{"formula": "α-quartz SiO2(10-10) surface with 7.6 vicinal Si-OH groups per nm²", "case": "etch step (*O)3Si(OH) + H2O(g) + H2O(g) → (*O)2Si(OH)2 + *OH + H2O(g) (H2O breaking the Si-O back bond, with a second H2O as the proton's relay), simulation box with 1.31 nm² in-plane area", "xc": "HSE06-D3(BJ)//r2SCAN+rVV10", "calculated HOMO–LUMO gap of the thin slab before the step, including surface states [eV]": 7.54, "slab HOMO energy vs. vacuum before the reaction step [eV]": -9.41, "E_LUMO − E_vac of the slab before reaction [eV]": -1.87, "calculated HOMO–LUMO gap of the thin slab after the step (including surface states, any gaseous product removed) [eV]": 7.38, "top of the slab's occupied states relative to vacuum at the end of the step, with any evolved gas removed [eV]": -8.88, "E_LUMO of the reacted slab (E_vac = 0, any gas product removed) [eV]": -1.50}